Computed values

| compound | symmetry | case | functional | remark | mean transverse normal strain [%] |
|---|---|---|---|---|---|
| La2AuAgAl6 | P4mm | -1% axial strain in the [010] direction | DFT-PBEsol | - | 0.263 |
| Cd4Hg2STe5 | P3m1 | +2% axial strain in the [0001] direction | DFT-PBE | - | -0.551 |
| InGa3Te4 | P3m1 | +1% uniaxial strain along [1-100] | PBE+D3(BJ) | - | -0.254 |
| In3Ga2AlN6 | P3m1 | -0.5% axial strain in the [0001] direction | DFT-PBEsol | - | 0.123 |
| NbMoN2 | P-3m1 | -1.5% axial strain in the [0001] direction | DFT-r2SCAN | - | 0.403 |
| LiNbS3 | R-3 | +1.5% uniaxial strain along [1-100] | DFT-PBEsol | - | -0.398 |
| Ti2Nb2Co5Ni | P4/mmm | +0.75% axial strain in the [110] direction | DFT-PBE | - | -0.239 |
| CdMnTe2 | P-3m1 | -2% axial strain in the [0001] direction | DFT (LDA) | - | 0.846 |
| W2MoCrN4 | P-3m1 | +1.5% axial strain in the [11-20] direction | DFT-PBEsol | doubtful | -0.340 |
| HfSeTe | P3m1 | -3% axial strain in the [1-100] direction | PBE+D3(BJ) | - | 0.578 |
| IrCo2Ni | P3m1 | +1% axial strain in the [1-100] direction | DFT-PBE | - | -0.286 |
| hexagonal barium chloride | - | -1% axial strain in the [0001] direction | DFT-PBEsol | - | 0.290 |
| RuNiAl2 | P4/mmm | +2.4% axial strain in the [001] direction | DFT (LDA) | - | -0.702 |
| LaPdRuSn2 | I-4m2 | -0.8% axial strain in the [001] direction | DFT-PBE | - | 0.372 |
| BiCuSeO | P4/nmm | -0.8% axial strain in the [100] direction | DFT-PBE | doubtful | 0.230 |
| ordered W0.25Mo0.75Te2 | P-6m2 | +1% axial strain in the [1-100] direction | rVV10 | - | -0.230 |
| Y3Ni6Si2 | Im-3m | +1.2% axial strain in the [111] direction | DFT-PBE | doubtful | -0.276 |
| InGaZnO4 | R3m | -4.5% uniaxial strain along [0001] | DFT-PBEsol | - | 1.621 |
| CaBe2As2 | P-3m1 | +2% axial strain in the [0001] direction | DFT-r2SCAN | - | -0.329 |
| Ba2TiSnO6 | P4mm | -1.5% uniaxial strain along [110] | DFT-PBEsol | - | 0.451 |
| Mn3PtO | P-4m2 | -0.8% axial strain in the [110] direction | DFT-r2SCAN | - | 0.254 |
| Y2SiWO8 | I-4 | +1.5% axial strain in the [001] direction | DFT-PBEsol | - | -0.334 |
| rutile molybdenum dioxide | P42/mnm | -1% axial strain in the [110] direction | DFT-PBE | - | 0.172 |
| V3Fe3Sn2 | P-6m2 | +3% axial strain in the [0001] direction | DFT-PBE | - | -0.797 |